First-principles data

PtSbP in P213, No. 198
functional: r2SCAN
mean Bader basin volume (Pt): 20.0 Å³
mean Bader basin volume (Sb): 20.1 Å³
mean Bader basin volume (P): 17.2 Å³